ordered LuTa0.5Nb0.5O4 [#3]; DFT-PBE (remark: doubtful: it includes the strain energy of another functional's geometry); energy of mixing from LuTaO4 and LuNbO4 in the P2/c structure 0.717 meV/atom